When BiSbO3 (Pna21) (-1.5% [100] uniaxial strain) is calculated with PBE0-1/3, the calculated direct gap E_g,dir is 4.712 eV.
When Al4BN5 (R3m) is calculated with DFT (PBEsol), the effective mass of electrons is 0.38 m_e.
When KHSe (R3m) is calculated with hybrid DFT (HSE06), the calculated direct gap E_g,dir is 3.704 eV, the orientationally averaged effective hole mass (harmonic average) is 0.923 m_e, the isotropic shear modulus μ (Hill approximation) is 5.01 GPa, the polycrystalline Young's modulus (Hill) is 13.30 GPa, the elastic constant C11 is 22.29 GPa and the elastic constant C12 is 13.33 GPa.
When In2Ga4AlP7 (Imm2) (-2% [100] uniaxial strain) is calculated with r2SCAN+D3(BJ)-ATM, the calculated direct gap E_g,dir is 1.628 eV.